At the rev-vdW-DF2 level, the reaction SiN* → N* + Si* on Al/Co-terminated CoAl(110) (remark: not checked against measurements) shows a reaction energy (each species adsorbed separately) of -0.17 eV.